ordered Cd0.25Hg0.25Zn0.5Se [P3m1, trigonal], at 6 GPa by PET-OMat-S (machine-learned potential) → frequency of the lowest Γ-point optical mode (negative values denote imaginary frequencies) 13.43 1/cm
InGa2BP4 [R3m, rhombohedral] by GGA-PBEsol → frequency of the lowest Γ-point optical mode (negative values denote imaginary frequencies) 49.42 1/cm
Cu2HgSiSeS2Te [Cm], -0.5% uniaxial strain along [100] by SevenNet-l3i5 (machine-learned potential) → frequency of the lowest Γ-point optical mode (negative values denote imaginary frequencies) 23.90 1/cm
HfWAu8 [Cmmm, orthorhombic] by PET-MAD-S 1.6 (machine-learned potential) → frequency of the lowest Γ-point optical mode (negative values denote imaginary frequencies) 42.15 1/cm